Computed values

[r²SCAN+rVV10] 2-atom Rh cluster on β-Si3N4(10-10) with 4.5 NH2 and 4.5 NH per nm², most stable flat-lying geometry (remark: may include a change of the surface itself; an atom lies within the surface): shortest distance to a surface N atom = 2.16 Å, net Bader charge on the cluster = -0.25 e